Formula  Space group  Case  Functional  Remark  Substitutional energy [eV]
LaRh6Ge3As  P-6m2  Bi_Ge defect, 1 in 9  rev-vdW-DF2  doubtful: it includes the strain energy of another functional's geometry  2.13
Ag2Cu3  P42/m  Cd substituting for Cu (next to 6 Ag and 6 Cu), 1 in 18  LDA  doubtful: it includes the strain energy of another functional's geometry  -0.08
SrCoGa5  P4/mmm  Al_Ga defect (12-fold site), 1 in 20  vdW-DF3-opt1  doubtful: it includes the strain energy of another functional's geometry  0.30
Fe2MnSnN  P4/mmm  Cu substituting for Fe, 1 in 12  HSE06  doubtful: the cell isn't fully relaxed  -0.23
Ta3Sn  Pm-3n  Au_Sn defect, 1 in 8  HSE06  -  0.66
Pd6CuIn  P4/mmm  Pt_Pd defect (next to 2 Cu, 2 In and 8 Pd), 1 in 24  r²SCAN-L  doubtful: it includes the strain energy of another functional's geometry  -0.02
Mg2FeTaO6  R3  Mn substituting for Fe, 1 in 4  r²SCAN+rVV10  not the ground state; doubtful: it includes the strain energy of another functional's geometry  -0.85
ordered Pd2ZnSn0.5Ge0.5  P4/mmm  Cd_Zn defect (8-fold site), 1 in 8  SOGGA  doubtful: it includes the strain energy of another functional's geometry  0.58
BPSe4  P222  As_Se defect (site 1 of 2), 1 in 32  r²SCAN+D3(BJ)-ATM  doubtful: it includes the strain energy of another functional's geometry  1.10
Y5As3  P6_3/mcm  Sr_Y defect (15-fold site), 1 in 20  PBEsol  -  0.79
ScO2  C2/m  Mg_Sc defect, 1 in 8  PBEsol  -  4.36
In6AlP3As4  Cm  Sn substituting for As (site 4 of 4), 1 in 12  optB88-vdW  doubtful: it includes the strain energy of another functional's geometry  0.32